Computed values

Calculations on a Si vacancy with added 2 H (charge -1; spin moment 1 μB; 2.5 Å into the Si0.75Ge0.25 from the Si0.75Ge0.25/SiO2 interface at the channel's upper face; nearest its centre are H at 0.9 Å, H at 0.9 Å and Si at 2.3 Å) in a stack of Si0.75Ge0.25(001) channel strained to Si with HfO2/SiO2 as gate dielectric with PBEsol on HSE06 geometries (remark: atoms' shifts narrowly missed their lab check; one small model of the interface; the alloy is an ordered stand-in) yield a defect-induced initial-state Ge 2p core-level shift for one atom 4.2 Å from the defect center of -0.32 eV, a defect-induced initial-state Si 2p core-level shift for one atom 4.3 Å from the defect center of -0.36 eV, a defect-induced initial-state Ge 2p core-level shift for one atom 4.3 Å from the defect center of -0.19 eV and a defect-induced Si 2p core-level binding energy shift (initial-state approximation, mean of 2 atoms at 4.4 Å from the defect centre) of -0.35 eV.
With PBEsol on HSE06 geometries, we obtain for interstitial H (charge +1; 8.3 Å into the Si0.5Ge0.5 from the interface; nearest its centre are H at 0.0 Å, Si at 1.6 Å and Ge at 1.7 Å) in a stack of SiO2 on the (001) surface of Si0.5Ge0.5 constrained in plane to the silicon lattice (remark: atoms' shifts narrowly missed their lab check; one small model of the interface; the alloy is an ordered stand-in) a defect-induced Ge 2p core-level binding energy shift (initial-state approximation, mean of 2 atoms at 3.3 Å from the defect centre) of 0.34 eV, a defect-induced Si 2p core-level binding energy shift (initial-state approximation, mean of 2 atoms at 3.7 Å from the defect centre) of 0.29 eV, a defect-induced Ge 2p core-level binding energy shift (initial-state approximation, mean of 2 atoms at 3.9 Å from the defect centre) of 0.27 eV, a defect-induced initial-state Si 2p core-level shift for one atom 3.9 Å from the defect center of 0.28 eV, a defect-induced initial-state Ge 2p core-level shift for one atom 4.0 Å from the defect center of 0.26 eV and a defect-induced initial-state Si 2p core-level shift for one atom 4.2 Å from the defect center of 0.27 eV.
With PBEsol on HSE06 geometries, we obtain for a Si vacancy (charge -2; 4.9 Å into the Si0.5Ge0.5 from the interface; nearest its centre are Si at 1.8 Å, Si at 1.9 Å and Ge at 2.0 Å) in a stack of epi-Si0.5Ge0.5 on (001) Si with no strain relaxation (remark: atoms' shifts narrowly missed their lab check; one small model of the interface) a defect-induced Ge 2p core-level binding energy shift (initial-state approximation, mean of 4 atoms at 3.8 Å from the defect centre, lower-valued of 2 groups there) of -0.46 eV, an initial-state contribution to the defect-induced Ge 2p binding-energy shift ΔEB, averaged over 2 atoms 3.8 Å from the defect center (algebraically higher of 2 distinct shifts at that distance) of -0.40 eV, a defect-induced initial-state Si 2p core-level shift for one atom 3.8 Å from the defect center of -0.41 eV, a defect-induced Si 2p core-level binding energy shift (initial-state approximation, mean of 2 atoms at 3.9 Å from the defect centre) of -0.56 eV and a defect-induced initial-state Si 2p core-level shift for one atom 4.4 Å from the defect center of -0.35 eV.
Calculations on a Ge dangling bond (backed by three Ge) (charge 0; spin moment 1 μB; 0.9 Å into the Ge from the interface; nearest its centre are Ge at 0.0 Å, Ge at 2.5 Å and Ge at 2.5 Å) in a stack of nitrided GeO2 layer on (001)-oriented Ge with PBEsol on HSE06 geometries (remark: atoms' shifts narrowly missed their lab check; one small model of the interface) yield a defect-induced initial-state Ge 2p core-level shift for one atom 0.0 Å from the defect center of -0.04 eV, a defect-induced initial-state Ge 2p binding-energy shift for one atom 2.5 Å from the defect center (lower-valued of 2 site types at that distance) of -0.12 eV, a defect-induced chemical shift of the germanium 2p binding energy (initial state, one atom, higher-valued of 2 environments at 2.5 Å from the defect centre) of 0.03 eV, a defect-induced initial-state Ge 2p core-level shift for one atom 2.6 Å from the defect center of -0.11 eV, a defect-induced initial-state O 1s core-level shift for one atom 3.0 Å from the defect center of 0.15 eV and a defect-induced initial-state Ge 2p core-level shift for one atom 3.7 Å from the defect center of 0.02 eV.